DFT results

* NaCu2VSe4 [P-42m, no. 111]: SCAN (remark: doubtful) hole conductivity effective mass (directional harmonic mean) 0.673 m₀
* SrCaOsH6 [F-43m, no. 216]: LDA (remark: doubtful) hole conductivity effective mass (directional harmonic mean) 6.457 m₀
* ordered Si0.5Sn0.5 [I-4, no. 82], under biaxial strain of +0.8% in the (001) plane: BEEF-vdW hole conductivity effective mass (directional harmonic mean) 0.064 m₀, strain energy Es 1.055 meV/atom, average in-plane stress (σxx + σyy)/2 (tensile > 0) 0.759 GPa
* Pb2SnZr3O9 [P4/mmm, no. 123], at the lattice parameters of Pb2SnTi3O9: LDA hole conductivity effective mass (directional harmonic mean) 0.378 m₀
* Li2Si3O7 [Pbcm, no. 57]: PBEsol (remark: doubtful) hole conductivity effective mass (directional harmonic mean) 4.491 m₀
* F [Pbca, no. 61]: LDA (remark: doubtful) hole conductivity effective mass (directional harmonic mean) 5.240 m₀
* Li2SnTe3 [Cc, no. 9]: PBEsol hole conductivity effective mass (directional harmonic mean) 0.388 m₀, ΔE relative to the Imm2 configuration -5.144 meV/atom
* BaCdAsF [P4/nmm, no. 129]: LDA hole conductivity effective mass (directional harmonic mean) 0.340 m₀
* S [C2/c]: LDA hole conductivity effective mass (directional harmonic mean) 0.314 m₀
* ThSF2 [Pmmn, no. 59]: mTASK hole conductivity effective mass (directional harmonic mean) 0.598 m₀
* M-type LuTaO4 [C2/c], +0.5% biaxial strain in the (001) plane: SOGGA11 hole conductivity effective mass (directional harmonic mean) 2.032 m₀
* M-fergusonite LuNbO4, +2% uniaxial deformation along [010], cell otherwise fixed: r²SCAN hole conductivity effective mass (directional harmonic mean) 1.807 m₀, strain energy Es 3.480 meV/atom, tension-positive uniaxial stress 4.568 GPa